| compound | space group | method | remark | result |
|---|---|---|---|---|
| Ni2IrTe4 | #12 | r2SCAN | - | ε2 at 3 eV excluding the intraband (Drude) term 11; ε2 at 5 eV excluding the intraband (Drude) term 7.6 |
| Zr3Rh4Cu | #47 | r2SCAN | - | V/N 16.3 Å3/atom |
| Mn2Pd4Pt3 | #12 | r2SCAN | - | maximum spin moment within an atomic sphere 4.13 μ_B |
| Sc2MgPt2 | #71 | r2SCAN | - | density of electronic states at εF 0.78 per eV per atom |
| Ac3AgHg2 | #65 | r2SCAN | - | Vzz at the Ag nucleus 1.50 ×10²¹ V/m²; asymmetry parameter of the electric field gradient at Ag 0.32 |
| Cs2CdPdF6 | I4/mmm | r2SCAN | - | conduction-band density-of-states effective mass 4.8 m_0; effective density of states at the conduction band edge at 300 K 2.7e+20 cm⁻³; energy separation to the next conduction band 3.69 eV; mh* 3.6 m_0; density-of-states mass md* for holes 4.1 m_0; Nv at 300 K 2e+20 cm⁻³ |
| Hf2PdPt5 | Pbam | r2SCAN | - | ratio of absorption cross-section to particle volume for a small sphere suspended in water at wavelengths of 400 to 700 nm 6.5 μm²/μm³; ratio of absorption cross-section to particle volume for a small sphere suspended in water at wavelengths of 700 to 1350 nm 1.2 μm²/μm³ |
| CuV2O6 | #15 | r2SCAN | - | single-crystal elastic constant C46 -10.2 GPa |
| YPd2Sb | #225 | r2SCAN | - | ε2 at 0.5 eV excluding the intraband (Drude) term 20; ε2 at 0.75 eV excluding the intraband (Drude) term 16; ε2 at 1 eV excluding the intraband (Drude) term 17; ε2 at 1.25 eV excluding the intraband (Drude) term 22; ε2 at 1.5 eV excluding the intraband (Drude) term 26; ε2 at 2 eV excluding the intraband (Drude) term 24 |
| Cu3Ga2 | #12 | r2SCAN | - | spectral width of the hyperbolic regime 0.00 eV; average interband ε₂ between 800 and 2500 nm 33 |
| KPu2SnCl8 | #10 | r2SCAN+U | - | modulus of the Pu atomic spin moment with SO coupling 4.97 μ_B; total spin magnetization with SOC 10.73 μB per formula unit |
| SrPdAuGa2 | #129 | r2SCAN | - | perceptual lightness L* 87; CIELAB a* -3; b* value 9; C*ab 10 |
| KNaRhF6 | #149 | r2SCAN shifted to the HSE06 gap | - | calculated E_onset − Eg 0.02 eV; absorption threshold for vertical transitions at α = 10 μm⁻¹ 5.22 eV; direct optical absorption coefficient α at λ = 589 nm 0.00 per μm; η_max of an ideal 0.5 μm thick solar cell (direct transitions only) 3.8 % |
| columbite-type CaNb2O6 | - | r2SCAN | - | single-crystal elastic constant C44 55.3 GPa; single-crystal elastic constant C55 73.0 GPa; single-crystal elastic constant C66 46.3 GPa |
| Ga5Al7 | #12 | r2SCAN | - | single-crystal elastic constant C44 14.0 GPa; single-crystal elastic constant C55 10.6 GPa; single-crystal elastic constant C66 22.9 GPa; single-crystal elastic constant C15 -1.9 GPa; single-crystal elastic constant C25 -0.8 GPa; single-crystal elastic constant C35 -4.2 GPa |
| CsAuO | #139 | r2SCAN+rVV10 | - | energy separation between the two highest valence bands 0.68 eV |
| Ba2AuGeSi2 | #69 | r2SCAN | metallic, and in good metals electrons carry most of the heat | Pugh ratio (K/G) 1.40; longitudinal sound velocity 4.30 km s⁻¹; transverse sound velocity 2.60 km s⁻¹; Debye-averaged speed of sound 2.87 km s⁻¹; characteristic Debye temperature Θ 286 K; minimum lattice thermal conductivity κ_min 0.59 W/m-K |
| Ba2CdZnO2Te2 | P3m1 | r2SCAN+rVV10 | - | formation energy per atom -1.80 eV/atom |
| BaPdGa3 | #63 | r2SCAN | - | ε2 at 3 eV excluding the intraband (Drude) term 9.8; ε2 at 5 eV excluding the intraband (Drude) term 6.7 |
| C9H15F3O3 | #173 | r2SCAN+rVV10 | - | formation energy per atom -0.48 eV/atom |
| Ba2AgGa4Sn3 | #115 | r2SCAN | - | average QTAIM atomic volume of Ba 28.1 Å³; average QTAIM atomic volume of Ag 25.5 Å³; average QTAIM atomic volume of Ga 22.5 Å³; average QTAIM atomic volume of Sn 30.0 Å³ |
| La4MnSn8 | #25 | r2SCAN | - | ⟨q_Bader⟩(La) 1.41 e; ⟨q_Bader⟩(Mn) 0.19 e; ⟨q_Bader⟩(Sn) -0.73 e |
| Ca2RhPt4Ge3 | P-4m2 | r2SCAN | - | plasma frequency ωp 3.17 eV; Fermi-surface rms average of vF 3.65 ×10⁵ m/s; product of resistivity and mean free path 19.0 ×10⁻¹⁶ Ω m²; ωp,min 2.02 eV; largest principal value of ωp 3.61 eV; resistivity–mean free path product along the best axis 14.8 ×10⁻¹⁶ Ω m² |
| LaSc3Ga4 | #51 | r2SCAN | - | La 5d partial density of states at the Fermi level per eV per La atom 0.85; La 4f partial density of states at the Fermi level per eV per La atom 0.098; Sc 3d partial density of states at the Fermi level per eV per Sc atom 0.81; Ga 4s partial density of states at the Fermi level per eV per Ga atom 0.040; Ga 4p partial density of states at the Fermi level per eV per Ga atom 0.22 |
| gamma-Zr(H2PO4)(PO4)·2H2O | - | r2SCAN+rVV10 | - | NN H–O separation 0.97 Å; NN P–O separation 1.52 Å; NN Zr–O separation 2.03 Å |
| C9H11NOS | P-1 | r2SCAN+rVV10 | - | formation energy per atom -0.14 eV/atom |
| Na2HBO2 | #63 | r2SCAN shifted to the HSE06 gap | - | refractive index in the long-wavelength limit 1.55; clamped-ion dielectric permittivity ε(∞) 2.41; refractive index at 589 nm 1.57; double refraction at long wavelengths 0.072; birefringence at 589 nm 0.077; Abbe no. 45 |
| RbCuVTe3 | P21/m | r2SCAN+rVV10 | - | NN Cu–Te separation 2.54 Å; NN V–Te separation 2.69 Å; NN Rb–Te separation 3.59 Å |
| NaCuHfSeS2 | #63 | r2SCAN | - | occupied S 3p band centre relative to the VBM -3.68 eV |
| YPt2Al5 | #71 | r2SCAN | - | formation energy per atom -0.93 eV/atom |
| IrSi3P3 | #4 | r2SCAN | - | single-crystal elastic constant C11 304 GPa; single-crystal elastic constant C12 41.6 GPa; single-crystal elastic constant C13 77.1 GPa; single-crystal elastic constant C22 326 GPa; single-crystal elastic constant C23 61.2 GPa; single-crystal elastic constant C33 309 GPa |
| Nb2V4Si3C3 | #15 | r2SCAN | - | V/N 12.0 Å3/atom |